First-principles data

crystal  system  theory  remark  activation energy of permeability per atom relative to Ar gas [eV]
an extra Ar atom in amorphous Ru50Ta50  in one cell, at the highest saddle of the easiest endless path, with nearby atoms Ru 2.32, Ta 2.34, Ru 2.39, Ta 2.70 Å away, without zero-point energy  r2SCAN meta-GGA  not checked against measurements; for H in metallic glasses such barriers are mostly above the measured ones; a learned potential made the glass  9.00